{"compound": "amorphous In-Ga-Zn oxide (In:Ga:Zn = 3:1:2)", "system": "H atom (of a hydroxyl; nearest O at 0.988 and 1.65 Å; its O has Ga at 1.92 Å (which has 5 O), Zn at 1.94 Å (5 O)) at an O vacancy holding two H (charge +2; as one H on metal and a hydroxyl; the missing O was bonded to 2 In and 1 Ga; nearest metals In at 2.1 Å, In at 2.4 Å, Ga at 2.4 Å, Ga at 3.2 Å and Zn at 3.5 Å)", "method": "r2SCAN meta-GGA", "remark": "such values missed their lab check, which had only other elements; a learned potential made the glass", "quadrupole coupling C_Q of ²H [MHz]": 0.214, "field-gradient asymmetry η": 0.02}